HSE06+D3 predicts that SeF₄ (selenium(IV) fluoride) (P2₁2₁2₁) has a formation energy of -1.74 eV per atom.
the Boltzmann equation for a metal (on r2SCAN's electron-phonon coupling, with PBEsol's spin-orbit correction) gives W₃Nb₅ (Im3̄m) (spin-orbit: if heavy) a phonon-limited electrical resistivity at room temperature of 9.77 μΩ·cm, a phonon-limited resistivity at room temperature along the most conductive direction (r2SCAN, with any spin-orbit correction) of 9.77 μΩ·cm, a resistivity along the most resistive direction divided by that along the least resistive (r²SCAN, any spin-orbit correction included) of 1.00, a r2SCAN electron mean free path at room temperature, including any spin-orbit correction of 6.8 nm, a Drude momentum relaxation time of electrons at room temperature in r2SCAN, with any spin-orbit coupling correction included of 7.8 fs and a r2SCAN square-wire resistivity ρ (w = 8 nm, T = 300 K, any SOC correction included) of 18.8 μΩ·cm.